DFT results

nickel vanadium bromide (NiVBr<sub>6</sub>) [R-3]
functional: r²SCAN+U+rVV10
mean atomic volume: 24.3 Å³ per atom

hexagonal AgWF8 [P63mc]
functional: r²SCAN+U
magnetic moment: 0.00 μ_B/atom

rubidium sodium gold arsenide (Rb<sub>2</sub>NaAu<sub>3</sub>As<sub>2</sub>) [R3m]
functional: r²SCAN+rVV10
incompressibility: 30 GPa

Ti2Be3Ga [R-3m]
functional: DFT (r2SCAN)
formation energy from the elements: -0.34 eV per atom

thallium indium telluride (Tl<sub>5</sub>InTe<sub>4</sub>) [P-1]
functional: r²SCAN+rVV10
incompressibility: 20 GPa

Ti<sub>5</sub>SnBS<sub>3</sub> [P6<sub>3</sub>mc]
functional: DFT-PBE
mean atomic volume: 15.3 Å³ per atom

chalcopyrite Ga<sub>0.5</sub>Al<sub>0.5</sub>As [I-42d]
functional: hybrid DFT (HSE06)
theoretical bandgap: 2.08 eV

Mn-Fe-Ni compound MnFeNi<sub>2</sub> [P4/mmm]
functional: DFT (r2SCAN)
magnetic moment: 2.08 μ_B/atom